| Compound | Symmetry | System | Functional | Result |
|---|---|---|---|---|
| SnPbSeTe | P2_1/m | (2,2) superlattice | GGA-PBEsol | avg. distance from Sn to its 6 NNs 3.071 angstrom; avg. distance from Pb to its 6 NNs 3.124 angstrom |
| Pd2SnPtTe4 | P-1 | 2 + 2 superlattice | GGA-PBEsol | avg. distance from Sn to its 6 NNs 2.907 angstrom |
| ZrSnGeSiO8 | Pm | (1,1) superlattice | GGA-PBEsol | avg. distance from Sn to its 6 NNs 2.043 angstrom; avg. distance from Zr to its 6 NNs 2.064 angstrom |
| Sn4S4SeTe3 | Cm | - | GGA-PBEsol | avg. distance from Sn to its 6 NNs 2.745 angstrom |